crystal, space group, system, theory, remark, result
surface step CH2C(ads) → CH2(ads) + C(ads) on C54-phase TiSi2(111) with Si termination, -, -, rev-vdW-DF2, -, C-C distance in the transition state (breaking bond) 2.17 Å; magnitude of the transition state's imaginary frequency (rigid slab) 394 cm-1; net Bader charge on the adsorbate in the transition state -2.67 e; zero-point correction to the forward barrier -0.08 eV
the aqueous cleavage of the Si-N bond of Si(OSiH3)3-NHSiH3 (a cluster model of silicon oxynitride) by water, -, "3 further explicit waters, in pure water, associative path", LC-ωPBE-D3(BJ)/SMD//B3LYP-D4, this method missed its lab check; ωB97M-V's Si-N barriers are far below those from measured etch rates, "Gibbs energy barrier at 25 °C (largest rise from the reactants or any minimum reached first) 77.6 kJ/mol; log10 of the Eyring rate per bond in s⁻¹ (25 °C, in pure water) -0.8"
the reaction CH3F* → CH3* + F* on N-terminated ε-TaN(10-11), -, -, optB88-vdW//rev-vdW-DF2, not checked against measurements, reaction energy (each species adsorbed separately) -3.02 eV
"a single Ru adatom at an A step (with a square microfacet), with Cu in every third site of its edge, of Ru(0001)", -, -, RPBE, the added element's arrangement is assumed, energy at the step's foot relative to the terrace -0.884 eV
a-SiO2 (4.1 Si-CH3/nm²), -, "etch step (*O)3Si(CH3) + HF(g) + HF(g) → (*O)2SiF(CH3) + *OH + HF(g) (HF breaking the Si-O back bond, with a second HF as the proton's relay), reaction site: Si, initial bonds to O: 1.62, 1.64 and 1.67 Å, to C: 1.85 Å, bond broken: 1.62 Å, cell area: 1.45 nm²", HSE06-D3(BJ)//r²SCAN+rVV10 with a ωB97M-V cluster correction, not checked against measurements; a better way to the gas may need less; may include the release of crowding strain; one patch of a glass that a learned potential made; one site of one small amorphous model, desorption energy of the gaseous product 0.34 eV
V_O-2H complex in a-InGaZnO with In:Ga:Zn = 3:2:1, -, -, r2SCAN, a learned potential made the glass; not checked against measurements, "standard deviation over sites of the reaction energy per H of filling the vacancy from H2 gas (charge 0 when empty and 0 when filled, Fermi level at the conduction band minimum) 0.23 eV; standard deviation over sites of the reaction energy per H of filling the vacancy from H2 gas (charge +2 when empty and 0 when filled, Fermi level at the conduction band minimum) 0.27 eV"
a-InGaZnO (In:Ga:Zn = 4:2:3), -, "O atom (neighbours Zn at 1.94 Å (which has 4 O), Ga at 1.99 Å (5 O), In at 2.06 Å (5 O); 2.38 Å from the defect) at an O vacancy holding one H (charge -1; as H on metal; the missing O was bonded to 3 In and 1 Zn; nearest metals In at 2.2 Å, In at 2.2 Å, Zn at 2.3 Å, In at 2.3 Å and Ga at 3.2 Å)", r2SCAN, "not checked against measurements; a learned potential made the glass; it may ionize in a larger cell; metals trap two of the electrons, and in HSE06 such forms are almost never as stable as charge +1; without the cell's charged background, about 0.2 eV higher per unit of positive charge; with the core hole its sign may differ", initial-state O 1s binding-energy shift (relative to its element's mean in the defect-free film) -0.44 eV; initial-state O 1s binding-energy shift (relative to the same atom without the defect) -0.79 eV
"a free-standing (01-12) film of 8 cation layers cut from α (corundum, R-3c) Al2O3", -, "indexed on a 4.8 × 4.8 × 13.0 Å cell, with 1 H2O taken up on each face per 24 Å² cell", one-shot HSE06 on r²SCAN+rVV10 orbitals and geometries, not checked against measurements, "energy relative to the bulk α (corundum, R-3c) phase and free H2O at 0 K 158.4 meV per cation"
Mo(110) (clean surface), -, "surface Mo atom (bonded to H and 10 Mo; level with the adsorbate-free surface's top heavy atom; one of 2 alike) beside reacted BuSH (split into C4H9S (on Mo) and H (on Mo)), surface concentration Γ = 0.89 nm⁻²", r²SCAN on r²SCAN+rVV10 geometries, other products may be lower, "Bader charge of Mo (ground state) 0.07 e; Bader charge of Mo (with the core hole, counting its charge) -0.36 e"
amorphous Ga-Zn oxide (Ga:Zn = 5:1), -, "O atom (bonded to 2 Ga and 1 Zn; to 3 Ga and 1 Zn without the defect; 1.91 Å from the defect) at an O vacancy holding one H (charge +1; as H on metal; the missing O was bonded to 3 Ga; nearest metals Ga at 1.7 Å, Ga at 1.8 Å, Ga at 2.2 Å, Ga at 3.5 Å and Ga at 3.5 Å)", LAK on r²SCAN geometries, such values missed their lab check; a learned potential made the glass, quadrupole coupling C_Q of ¹⁷O 5.36 MHz
monoclinic HfO2, P21/c, "Na on Hf's site, charge -3, no free-carrier scattering, 1e20 defects/cm³, averaged over directions", PBEsol (partly with r²SCAN force constants) + T-matrix and Boltzmann transport, the same calculation in r2SCAN missed its lab check on dopants that give free carriers; the defect's scattering is probably a little low; the host's anharmonic force constants fit less well than usual, reduction of the lattice thermal conductivity at 300 K 22 %; added thermal resistivity at 300 K 22 m K/kW
Σ61 (650)[001] symmetric tilt grain boundary in fcc Cu, -, -, r2SCAN, this method missed its lab check; a lower structure may exist; may depend on the cell's size, grain boundary energy 0.507 J/m²; excess volume per area 0.11 Å
H-terminated Si(001)-(2×1), -, "reaction Si2H6(g) + H* → Si2H5* + H2(g) (exchange with a surface group; the molecule's Si atom gives one of its own H atoms to the leaving group, and takes the surface's) at a surface Si atom, 2.36 nm² slab cell", r²SCAN+rVV10, not checked against measurements, "adsorption energy before reaction (negative if bound) -0.34 eV; reaction energy (from the separated reactants to the separated products) -0.30 eV; reaction energy (from the separated reactants to the adsorbed products, before desorption) -0.35 eV; desorption energy of the gaseous product 0.05 eV"
AlN (aluminium nitride), "P6_3mc, hexagonal", "wurtzite-type, pure shear stress on (0001) along [1-100] added to a fixed isotropic tension of 2 GPa, cell otherwise relaxed, stress and strain taken from the prestressed state", r2SCAN, -, strain normal to the plane (at 21% shear strain) 1.6 %; strain normal to the plane (at 24.5% shear strain) 1.9 %; strain normal to the plane (at 28% shear strain) 2.0 %; strain normal to the plane (at 29.6% shear strain) 2.1 %; strain normal to the plane (at 31.5% shear strain) 2.2 %; strain normal to the plane (at 35% shear strain) 2.2 %
surface reaction CHNH_ads → CH_ads + NH_ads at the Al/Co-terminated (110) surface of CoAl, -, -, rev-vdW-DF2, -, C-N distance in the transition state (breaking bond) 1.87 Å; magnitude of the transition state's imaginary frequency (rigid slab) 476 cm-1; net Bader charge on the adsorbate in the transition state -1.64 e; zero-point correction to the forward barrier -0.08 eV
GaAs (gallium monoarsenide), -, "substitutional cadmium impurity at the gallium site, -1 charge state, 1 × 10²⁰ defects per cm³, at 300 K within the relaxation time approximation, excluding scattering by free carriers", r²SCAN + T-matrix and Boltzmann transport, this method missed its lab check on dopants that give free carriers; the defect's scattering is probably a little low, phonon frequency (below which 50% of the heat is carried) 1.5 THz; phonon mean free path (below which 50% of the heat is carried) 140 nm
SiF3(ads) on W(110), -, -, r²SCAN+rVV10//rev-vdW-DF2, the same calculation in rev-vdW-DF2 missed its lab check, "formation energy (against HF(g), SiH4(g) and H2(g)) -5.52 eV"
isolated Sr atom on a suspended pristine 1T-SnS2 monolayer, -, -, rev-vdW-DF2 on r²SCAN+rVV10 geometries, not checked against measurements, barrier to pass through the sheet from its deepest site 2.42 eV
"hydrogenated amorphous silicon, with 10% H (modelled as H12Si108)", -, "reaction Si-H + H2O → Si-OH + H2 of one molecule with one Si-H bond, at one 1.5 Å bond picked for a low transition state, with the attacked Si bonded to H at 1.50, Si at 2.30, Si at 2.32 and Si at 2.32 Å, and the leaving H to 1 Si", transition-state theory on r²SCAN+rVV10, not checked against measurements; a learned potential made the glass; may be several orders of magnitude too high; no tunnelling or back reaction, "log10 of the rate constant in s⁻¹ (once the molecule is beside the bond, 25 °C) -14.7"
InGaZnO4 (indium gallium zinc oxide), "P2/m, monoclinic", "vacancy–lithium defect pair (Va_O–Li_Zn), ordered-cation model, O site with local environment In×3, Zn×1, mean 2.12 Å, N↑ − N↓ equivalent to 1 μB at q = 0 and 0 μB at q = -1", DD-r²SCAN, "one charge is never the lowest (negative U); such barriers missed their lab check, and real ones can be far lower", classical capture barrier from the configuration-coordinate curves (electron capture at charge 0) 0.03 eV; Marcus capture barrier (electron capture at charge 0) 0.04 eV; classical capture barrier from the configuration-coordinate curves (hole capture at charge -1) 1.65 eV; Marcus capture barrier (hole capture at charge -1) 1.73 eV
GaAl7N8, Cm, "Cr on Ga's site, an ordered alloy", r²SCAN with HSE06 band edges, less sure for a partly filled d or f shell; the host's gap may be too narrow; this method missed its lab check, transition level above valence band (+2/+1) 0.55 eV; transition level below conduction band (+2/+1) 4.68 eV; transition level above valence band (+1/0) 2.83 eV; transition level below conduction band (+1/0) 2.40 eV; transition level above valence band (0/-1) 3.86 eV; transition level below conduction band (0/-1) 1.37 eV
"InP:Sn (F-43m, [Sn] = 1.2×10²¹ cm⁻³, 6.25% of the In sublattice)", -, "periodically repeated neutral impurity, at the pure host's r2SCAN+rVV10 lattice constants, SOC not included", LAK on r²SCAN geometries, not checked against measurements; its carriers are neither clearly free nor bound, shift of the valence band edge on doping (aligned at the host's cores) -0.052 eV; spectral weight kept by the valence band edge 99 %; share of the valence band edge on Sn 1.1 %; spin splitting of the valence band edge (minority minus majority) 0.026 eV; shift of the conduction band edge on doping (aligned at the host's cores) -0.197 eV; spectral weight kept by the conduction band edge 85 %
layered hexagonal (held flat) GaN with Zn on 25% of the cation sites and Hf on 25% of the cation sites, -, "stress-free, one quasi-random Ga24Zn12Hf12N48 cell", r2SCAN, the same calculation in HSE06 missed its lab check, calculated band gap (counting any defect levels) 1.37 eV
gaseous SnCl3(NiPr2), -, name: trichloro(diisopropylamido)tin, B2GP-PLYP-D3(BJ)//ωB97X-D3(BJ), not checked against measurements, vertical ionization energy 8.50 eV; vertical electron affinity 0.53 eV; adiabatic electron affinity 1.88 eV; anion vertical detachment energy 3.18 eV
the reaction Ti(N(CH3)2)* + H* → Ti* + HN(CH3)2* on Al-terminated γ-TiAl(110), -, -, harmonic transition-state theory on rev-vdW-DF2, "this method missed its lab check on barriers; the saddle is only one stage's, and another may be higher; DFT didn't follow the whole path", "log10 of the forward rate constant in s⁻¹ (200 °C, per site at unit coverages) -3.2; log10 of the forward rate constant in s⁻¹ (300 °C, per site at unit coverages) -0.3; log10 of the forward rate constant in s⁻¹ (400 °C, per site at unit coverages) 1.7; log10 of the backward rate constant in s⁻¹ (300 °C, per site at unit coverages) 9.4"
solute Si(SiH3)2(NH2)-NHSiH3 in liquid H2O, -, "dash indicates the target bond, before onset of attack", B3LYP-D4/C-PCM, -, Si-N distance (bond to the leaving group) 1.744 Å
splitting of adsorbed CH3CHCHC into adsorbed CH2CHCHC and one hydrogen adatom on the silicon-terminated (210) face of TiSi (axis lengths b < c < a), -, -, r²SCAN+rVV10//rev-vdW-DF2, not checked against measurements, reaction energy (each species adsorbed separately) 0.46 eV
beta-carborundum, -, iron interstitial, HSE06, -, "distance from the Fe atom to its nearest neighbour, Si (charge +2) 2.09 Å; distance from the Fe atom to its nearest neighbour, C (charge 0) 1.84 Å"
isolated neutral As–Sr atom pair, -, "lowest electronic state found, relative to the separated-atom limit", scalar-relativistic LDA, not checked against measurements, interaction energy (0.7 Å apart) 616.0 eV; interaction energy (0.8 Å apart) 371.4 eV; interaction energy (0.9 Å apart) 236.9 eV; interaction energy (1 Å apart) 156.0 eV; interaction energy (1.1 Å apart) 104.0 eV; interaction energy (1.2 Å apart) 69.06 eV
reaction Rh(MeCp)* → Rh(cyclo[C(CH2)CHCHCHCH])* + H* on Rh(211), -, -, harmonic transition-state theory on rev-vdW-DF2, this method missed its lab check on barriers, "log10 of the forward rate constant in s⁻¹ (200 °C) 8.4; log10 of the forward rate constant in s⁻¹ (300 °C) 9.2; log10 of the forward rate constant in s⁻¹ (400 °C) 9.8; log10 of the backward rate constant in s⁻¹ (300 °C, per site at unit coverages) 5.4"
InAs (F-43m) with Cd on 3.7% of the In sites (6.6×10²⁰ cm⁻³), -, "periodic array of neutral dopants, at the undoped r2SCAN+rVV10 lattice, no spin-orbit coupling", TASK on r²SCAN geometries, not checked against measurements, shift of the valence band edge on doping (aligned at the host's cores) 0.092 eV; spectral weight kept by the valence band edge 96 %; share of the valence band edge on Cd 2.7 %; shift of the conduction band edge on doping (aligned at the host's cores) 0.078 eV; spectral weight kept by the conduction band edge 98 %; share of the conduction band edge on Cd 1.2 %
"CoSi2(111) (bare, Si-Co-Si termination)", -, "surface Si atom (bonded to 3 Co and 2 Si, and to F of the adsorbate; level with the adsorbate-free surface's top heavy atom; one of 2 alike) beside intact adsorbed TiF4, surface concentration Γ = 0.91 nm⁻²", r²SCAN+rVV10, -, shortest bond length Si-Co 2.24 Å; longest bond length Si-Co 2.27 Å; shortest bond length Si-Si 2.55 Å; longest bond length Si-Si 2.57 Å; bond length Si-F (to the adsorbate) 1.75 Å